Computed values

With r²SCAN, we obtain for a Mn2Co4AlSn(11-20) slab [R-3m, #166] a surface energy per unit area of 2.0 J/m2.
Calculations on the (12-32) surface of Co4Sb9As3 [R3] (no spin) with r²SCAN+rVV10 (remark: may be polar) yield a surface energy per unit area of 1.2 J/m2.
With r²SCAN, we obtain for a Fe2SnS4(201) slab [P-42m, #111] a surface energy per unit area of 0.5 J/m2.
With r²SCAN, we obtain for a CdZnAsP(001) slab [P212121, #19] a surface energy per unit area of 0.6 J/m2.
With r²SCAN, we obtain for a Nb4NiGe(211) slab [I422, #97] (spin-unpolarized) a surface energy per unit area of 2.4 J/m2.
Calculations on a NiPtO3(0001) slab [R-3, #148] with r²SCAN+U yield a surface energy per unit area of 0.9 J/m2.
Calculations on a rhenium triboride(10-10) slab [P63/mmc, #194] with r²SCAN yield a surface energy per unit area of 2.0 J/m2.
Calculations on a BaPd2Al2(102) slab [I4/mmm, #139] with r²SCAN (remark: perhaps lowered by a distortion) yield a surface energy per unit area of 0.9 J/m2.
With r²SCAN+rVV10, we obtain for the (010) surface of CdInGaSnP4 [P222] a surface energy per unit area of 1.0 J/m2.
Calculations on the (301) surface of ThReCo [Imma] with r²SCAN yield a surface energy per unit area of 1.8 J/m2.
Calculations on an alpha-Sr2VO4(001) slab with r²SCAN yield a surface energy per unit area of 0.7 J/m2.
Calculations on the (111) surface of Ta6O [P-1] with r²SCAN yield a surface energy per unit area of 2.5 J/m2.
Calculations on a LiTaN2(101) slab [I-42d, #122] with r²SCAN (remark: may be polar) yield a surface energy per unit area of 1.9 J/m2.
With r²SCAN, we obtain for a NbMo(221) slab [Pm-3m, #221] a surface energy per unit area of 3.0 J/m2.
Calculations on an ordered Mg0.5Zn0.5O(120) slab [Pmc21, #26] with r²SCAN yield a surface energy per unit area of 1.3 J/m2.
With r²SCAN+rVV10, we obtain for a BeVF4(010) slab [Cmcm, #63] a surface energy per unit area of 0.8 J/m2.